Computed values

Within rev-vdW-DF2, HfCl on Hf/N-terminated HfN(100) is found to have a smallest bond length between Hf of the adsorbate and N of the surface of 2.06 angstrom, a shortest Hf_ads–Hf_surf distance of 3.09 angstrom, a smallest bond length between Cl of the adsorbate and Hf of the surface of 2.69 angstrom and a length of the Hf–Cl bond in the adsorbed state of 2.48 angstrom. the gas-phase ion-pair formation e⁻ + MgCpBr → MgBr⁺ + Cp⁻ + e⁻ was studied in B2GP-PLYP-D3(BJ)//ωB97X-D3(BJ) (remark: not checked against measurements), where its E_th (thermochemical, 0 K) equals 9.39 eV. A C atom (in C5H13O2Si; bonded to 2 H and 2 C) of reacted Si(nPr)(OMe)3 (split into C5H13O2Si (on Mo) and CH3O (on Mo)) on bare Mo(110) (coverage 0.65 per nm²) was studied in r2SCAN ΔSCF on r2SCAN+rVV10 geometries (remark: not checked against measurements; other products may be lower), where its core-level C 1s binding-energy shift (relative to C bonded to 2 H and 2 C in gaseous Si(nPr)(OMe)3, after adding the adsorbate-free surface's work function) equals -0.86 eV, its initial-state part of the C 1s shift (relative to C bonded to 2 H and 2 C in gaseous Si(nPr)(OMe)3, after adding the adsorbate-free surface's work function) equals 1.23 eV and its final-state (screening) part of the C 1s shift (relative to C bonded to 2 H and 2 C in gaseous Si(nPr)(OMe)3, after adding the adsorbate-free surface's work function) equals -2.09 eV. An O atom (bonded to 4 Zn; 2.64 Å from the defect) at interstitial H (charge -1; as H on metal; nearest metals Zn at 1.7 Å, Zn at 1.8 Å, Zn at 2.4 Å, Zn at 2.6 Å and Zn at 2.6 Å) in amorphous phase of In-Ga-Zn-O with 1:1:4 cation stoichiometry was studied in r2SCAN (remark: such values missed their lab check; a learned potential made the glass; usually not the lowest form at this charge), where its ¹⁷O quadrupolar coupling constant C_Q equals 3.04 MHz and its η_Q equals 0.66. Within transition-state theory on r2SCAN+rVV10, the reaction [C6H6N]* + MoCl5 → Cl* + [C6H6N]MoCl4 at a full inhibitor layer of aniline (bound by aniline → C6H6N* + ½ H2; 4.3 per nm²) on clean NiAl(110) (0.92 nm² surface unit cell, gas-phase pressure of 10 Pa) (remark: not checked against measurements; a lower path may exist; from a constrained structure, not a true saddle; other bonds change too; the adsorbed precursor is ionized, so this holds only at about one per cell; the top may be a constrained point on the way into the layer; with estimated vibrations) is found to have a log10 of the net rate per site in s⁻¹ at 250 °C, ignoring competing reactions of -10.5, a log10 of the net rate per site in s⁻¹ at 400 °C, ignoring competing reactions of -8.3 and a log10 of the net rate per site in s⁻¹ at 550 °C, ignoring competing reactions of -6.8. A C atom (bonded to 3 H and C) of intact adsorbed acetic acid on hydroxylated wz-ZnO(0001) (5.6 μ-OH nm⁻²) (adsorbed at a surface density of 0.92 × 10¹⁴ per cm²) was studied in r2SCAN on r2SCAN+rVV10 geometries (remark: the slab has an unscreened polarization field; at best metastable, as a reacted form is lower; a bond of the surface opens), where its C Bader charge (ground state) equals -0.02 e, its Bader charge on C in the core-hole state, including the charge of the hole equals -1.06 e and its Bader electron gain ΔN of the adsorbate in response to core ionization (overestimates the transferred charge) equals 0.23. Ru deposition on an Ru(0001) substrate by thermal ALD with sequential exposures to Ru(MeNC(Me)NMe)2(CO)2 and N2H4 (doses: 10 Pa for 2 s then 100 Pa for 10 s, with 5 s purges, Me-amd: N,N'-dimethylacetamidinate) was studied in a mean-field microkinetic model on rev-vdW-DF2 (worse than guessing on published processes) (remark: this model missed its lab check; the model has no sink for the precursor's carbon, so any that stays limits growth; no growth of Ru, with solid C favoured; that may be false, as this functional puts deposition too far uphill; not yet steady), where its net Ru deposition per ALD cycle at 100 °C equals 0.00 atoms/nm². Within PBEsol, the band of the scissor of NH2 bonded to two Si (one mode per cell) at the reacting site after the step N-MoCl4* + NH3 → N-MoCl3(NH2)* + HCl (earlier: MoCl5 binds at N-H and loses Cl as HCl; one surface proton had also moved) on β-Si3N4(0001) with NH2 and NH coverages of 6.0 and 6.0 nm⁻² (cell area 1.5 nm²) (remark: such values missed their lab check in r2SCAN+rVV10; the product may have lower forms) is found to have a harmonic frequency of 1535 cm-1.